At the r2SCAN level, the (10-14) surface of ScAlO3 in R3c shows a surface energy γ of 1.80 J/m².